{"compound": "α-Ga2O3", "space_group": "R-3c", "system": "interstitial Al, charge +3", "method": "PBEsol", "separation between the aluminum atom and each of its 6 nearest oxygen atoms [Å]": 1.91, "Al–O bond-stretching force constant (6 nearest O neighbours) [eV/Å²]": 4.5, "separation between the aluminum atom and each of its 2 nearest gallium atoms [Å]": 2.42, "Al–Ga bond-stretching force constant (2 nearest Ga neighbours) [eV/Å²]": 9.3}